{"compound": "CF3 adsorption complex on clean Ru(0001)", "system": "undissociated, 0.99 molecules/nm²", "method": "r2SCAN+rVV10", "distortion energy of the surface on adsorption [eV]": 0.07, "deformation energy of the adsorbate [eV]": 0.66, "interaction energy of the deformed adsorbate and surface [eV]": -3.12, "Ec^nl contribution to E_ads [eV]": -0.29, "change in zero-point energy upon adsorption [eV]": 0.00, "highest normal-mode wavenumber of the adsorbate in the harmonic approximation [cm-1]": 1123}